formula; space group; method; net spin moment [μB/atom]
La₅SbTe₄; No. 139; r²SCAN+rVV10; 0.00
Hf₃N₂; No. 164; r²SCAN; 0.00
Nb₃₆Ga₁₇C₁₈P; No. 187; r²SCAN; 0.00
AgCd₂InS₄; No. 8; r²SCAN; 0.00
Sc₄ZrV₂₃Ge₂₄; No. 5; r²SCAN; 0.00
HgGa₄As₄S; No. 160; r²SCAN; 0.00
Ga₂SnTe; No. 122; HSEsol; 0.00
CoPt₃Si₈; No. 221; r²SCAN; 0.00
SrZr₈Nb₇C₁₆; No. 2; r²SCAN; 0.00
Sc6As5Se; C2/m; r²SCAN; 0.00
potassium stannate (K₂SnO₃); No. 62; HSE; 0.00
ZrCu₄Si₂; No. 136; r²SCAN; 0.00
CoPd₈; No. 139; r²SCAN; 0.52
Ba5Hf4S13; I4/mmm; r²SCAN+rVV10; 0.00
GaSe₂; No. 2; r²SCAN+rVV10; 0.00
Bi24AuSb7S48; P1; r²SCAN+rVV10; 0.00